With r²SCAN, from the optical spectrum, we obtain for Sc4IrIn3 (P4/mmm) a ħω_p (Drude) of 3.52 eV.
With r2SCAN, we obtain for LaGaTeO6 (P312) a total (electronic + ionic) dielectric constant of 14.2.
Calculations on Bi2Se (P-3m1) with r²SCAN+D4 yield a volume per atom of 32.1 Å^3/atom.
With r2SCAN, we obtain for La3AlO6 (Cmc2_1) a lattice contribution to the thermal conductivity along a at 300 K (Boltzmann transport, r2SCAN functional) of 2.84 W/mK, a lattice thermal conductivity along the b axis at 300 K (BTE, r2SCAN) of 2.25 W/mK, a κL,c(300 K) from DFT (r2SCAN) + phonon BTE of 3.81 W/mK, a thermal-conductivity-weighted median phonon mean free path at 300 K from r2SCAN BTE calculations of 33.7 nm, an isotopically pure average lattice thermal conductivity at 300 K (r2SCAN, BTE) of 2.97 W/mK and a Γ_4ph/Γ_total of heat-carrying phonons at 300 K (r2SCAN, BTE) of 8.3 %.
Calculations on Zn2InCr3S8 (R-3m) with r2SCAN yield a largest local moment of 2.77 Bohr magnetons, a magnetization of 0.00 T and an energy advantage of parallel spin alignment over the best alternative arrangement of -9 meV per magnetic atom.
Calculations on CsZnScS3 (Cmcm) with r²SCAN+rVV10 yield a shear modulus of 26 GPa and an elastic modulus of 63 GPa.
Calculations on PuIn2Bi (P4/mmm) with r2SCAN yield a B0 of 52 GPa.
With r²SCAN+U, we obtain for Sr8V6O19 (C2) a magnetic moment per atom of 0.00 Bohr magnetons per atom.
With r2SCAN, we obtain for the SrZn7O8(10-10) surface (P3m1) a surface formation energy of 0.73 J m⁻².
With r2SCAN, we obtain for Fe2Zn (P-3m1) a ΔHf of 0.03 eV atom⁻¹.
With HSE06, we obtain for KRuF6 (R-3m) a calculated minimum direct energy gap of 3.91 eV and a calculated E_gap with SO coupling of 3.80 eV.
Calculations on the NbMo5(111) surface (Cmmm) with r²SCAN+rVV10 yield a surface formation energy of 3.64 J m⁻².
Calculations on cubic BaTiO3 (Pm-3m) with MPB, on r²SCAN with the gap of HSE06 yield a lower wavelength bound of a waveguide's anomalous-dispersion regime of 704 nm.
With r²SCAN+U, we obtain for KBaCd2V3O11 (P2_1/c) a crystal density of 4.37 g/cm3 and an E_compound − E_competing phases of -8 meV per atom.
With r2SCAN, we obtain for La2C3 (I-43d) a median-to-maximum ratio of the plasma frequencies along the three principal axes of 1, a planar-surface αs of 47 %, a luminous transmittance in daylight (10 nm film) of 52 %, a plasmonic FOM (−Re ε/Im ε) at 633 nm of 0.43, an optical reflectivity at a wavelength of 633 nm of 45 % and a reflectance contrast between polarisations at 633 nm of 0 points.
Calculations on Mn3Al5 (I4/mmm) with r2SCAN yield a crystal density of 4.38 g/cm3, an E_compound − E_competing phases of 27 meV per atom, an energy of cohesion of 3.71 eV atom⁻¹ and a density of states at the Fermi level of 0.38 per eV per atom.
With r2SCAN, we obtain for LaInO (P4/nmm) a volume per atom of 23.9 Å^3/atom.
With HSE06, we obtain for ScInS3 (R3m) a calculated energy gap of 2.42 eV.
Calculations on magnesium scandium sulfide thiospinel with r2SCAN yield a magnetic moment per atom of 0.00 Bohr magnetons per atom.
Calculations on AgZnGaSe3 (Cm) with HSE06 yield a smallest vertical energy difference, up to 5 eV, between the electron band and the next band near the conduction band edge in HSE06 of 1.93 eV.
Calculations on the antiperovskite Y3AlC(221) surface with r2SCAN yield a surface formation energy of 1.51 J m⁻².
With r2SCAN, we obtain for BaHfSi3O9 (P-6c2) a magnetic moment per atom of 0.00 Bohr magnetons per atom.
Calculations on CaGeTe2 (Pm) with r²SCAN+rVV10 yield a ΔHf of -0.95 eV atom⁻¹.
With r²SCAN with the gap of HSE06, with independent particles, we obtain for Ba5Bi2O2 (Ima2) a largest principal value of the long-wavelength refractive index n∞ of 2.76 and an E0 (Wemple-DiDomenico model) of 3.2 eV.
Calculations on yttrium oxyorthogermanate (C2/c) with BSE on r²SCAN yield an oxygen K-edge XANES linear dichroic signal of 1.64 Mb and a BSE core-exciton binding energy of the first O K-edge peak of 0.4 eV.
Calculations on Zr4C3O (C2/m) with r²SCAN, intrinsic part, bands filled at 300 K yield a collinear spin Hall conductivity from r2SCAN with spins parallel to the spin current of 42 ħ/e S/cm and a spin Hall conductivity (r2SCAN) of -42 ħ/e S/cm.
With AMSET without the carriers' screening of phonons (r²SCAN's bands fitted to HSE06's, with spin-orbit coupling), we obtain for ordered CdTe0.25Se0.75 (Pmm2) a polar optical phonon (POP) fraction of intrinsic electron scattering at 900 K of 95 %, an n-type power factor anisotropy at 900 K (AMSET, best-axis peak over worst-axis value at the same doping) of 1.0, a peak n-type thermoelectric power factor S²σ at 900 K along the most favorable axis, from AMSET of 4.4 μW/(cm K²), an electrical conductivity at an electron concentration of 10¹⁹ cm⁻³ and 900 K (AMSET) of 138 S/cm and an AMSET carrier mobility at an n-type doping level of 10¹⁹ cm⁻³ and T = 900 K of 86 cm²/Vs.
With r²SCAN, at 300 K with vibrations, we obtain for Ca3MoO6 (P2_1/c) an equilibrium volume at 300 K (r2SCAN + phonons) of 12.94 Å^3/atom.
Calculations on CsHg2Cl5 (P2_1/m) with r²SCAN+rVV10 yield a minimum optical phonon frequency at q = 0 of 23 cm^-1 and a highest Γ-point phonon frequency including LO–TO splitting of 358 cm^-1.
With Boltzmann transport with scattering in proportion to the density of states (r²SCAN's bands fitted to HSE06's, with spin-orbit coupling), we obtain for chalcopyrite zinc tin phosphide (I-42d) (temperature: 300, bands: hse06, doping: 20) a S (n-type, 10²⁰ cm⁻³, 300 K, τ ∝ 1/DOS) of 56 μV/K and a Seebeck coefficient at 300 K and a hole concentration of 10²⁰ cm⁻³ (scattering rate proportional to the DOS) of 82 μV/K.
Calculations on FeB-type YCu with r²SCAN+rVV10 yield a majority-minus-minority spin polarisation of the current of 0.00 %, a root mean square Fermi velocity of 3.53 10⁵ m/s, a minimum directional plasma frequency of 2.93 eV, an electron mean free path–resistivity product λρ_0 of 20.1 10⁻¹⁶ Ω m², a best-axis ρλ product of 17.3 10⁻¹⁶ Ω m² and a product of bulk resistivity and mean free path along the least favourable axis of 22.1 10⁻¹⁶ Ω m².
With PBEsol, we obtain for the YGe2(170) surface (Cmmm) a surface formation energy of 0.84 J m⁻².